DFT results

compound, symmetry, case, theory, result
MgPdPt, "Pnma, no. 62", -, DFT-r2SCAN, ρ 11.76 g/cc; formation energy ΔE_cp relative to the most competing phases 2 meV/atom; cohesive energy 4.48 eV per atom; density of states at the Fermi level 0.34 per eV per atom
ThSiTe, "P-3m1, no. 164", -, r2SCAN+rVV10, V/N 28.7 Å3/atom
LiY2Ru, Amm2, -, r2SCAN+rVV10, net magnetization 0.00 μB per atom
Cu–0.35% Zr with a grain size of 20 nm and Σ5(310) grain boundaries, -, -, "PBE activation and segregation energies in a Korhonen-type stress, solute and void model", log₁₀ of the time to failure in hours 2.96
Sr2La7In3N3, "Cmmm, no. 65", (010) slab, DFT-PBE, E_vac − E_F 2.39 eV
LuO(OH), "P2_1/m, no. 11", -, DFT-r2SCAN, net magnetization 0.00 μB per atom
"Si: silicon with 1 O and 3 H added, in charge state −1, structure e99217", -, -, PBEsol, E − E_initial -1.66 eV
⅔ Br + ⅓ NC on Si(111), -, -, DFT-PBEsol, ΔE of the grafting reaction -0.549 eV per site
⅔ CH3 + ⅓ SiH3 on Ge(111) at −1% strain, -, -, DFT-PBEsol, ΔE of the grafting reaction 0.273 eV per site
"InP: InP with 2 C and 2 O added, and 1 In and 1 P removed, in charge state −2, structure be8150", -, -, PBEsol, E − E_initial 1.09 eV
Be2Ga2S5, P-4, P on S's site, "r2SCAN+rVV10, against HSE06's band edges", dopant acceptor level above the valence band maximum 0.58 eV; energy separation between the deepest defect level and the nearest band edge 0.58 eV
polydymite (Ni3S4), -, "(100) slab, non-spin-polarized", DFT-PBE, surface energy 0.50 J/m2
"Ge, doped with 10^19.75 cm⁻³ Ga, grown at 800 °C", -, -, r2SCAN, base-10 logarithm of the hole concentration per cm³ 19.75; thermal ionisation energy of the acceptor 0.00847 eV; supersaturation in energy terms -0.740 eV
CaTiCl6, "P312, no. 149", -, DFT-HSE06, calculated band gap 3.48 eV
Ni3ZnC, Pm-3m, -, r2SCAN+rVV10, net magnetization 0.00 μB per atom
PbInF7, P21/c, -, r2SCAN+rVV10, electron effective mass for density of states calculations 0.50 m_0; electron effective mass in the lightest direction 0.49 m_0; maximum directional electron effective mass 0.53 m_0; CB to CB+1 separation ΔE at the CBM k-point 0.81 eV; density of states effective mass of holes m_dh 11.66 m_0; effective hole mass m_h* along the direction of smallest mass 9.13 m_0